Calculated properties

Task: estimate the PBEsol ΔSCF on r²SCAN+rVV10 geometries result for a surface Mo atom (bonded to 10 Mo, and to O of the adsorbate; 0.1 Å above the adsorbate-free surface's top heavy atom; one of 2 alike) beside intact adsorbed iPrOH on clean Mo(110) surface (coverage 0.89 per nm²).
Answer: Fermi-referenced Mo 3d5/2 XPS binding energy calibrated to a single measured peak 227.80 eV and ΔBE(Mo 3d5/2) vs. the substrate peak -0.10 eV